First-principles data

Compound  System  Theory  Remark  Oxygen-17 quadrupolar coupling C_Q [MHz]
reduced-density amorphous InGaZnO4 (ρ = 4.75 g cm⁻³)  O atom (bonded to 1 In, 1 Ga and 2 Zn at 1.91 to 2.17 Å), sample 4, generated by quenching, no defect introduced  r²SCAN with semicore states  such values missed their lab check; a learned potential made the glass  3.29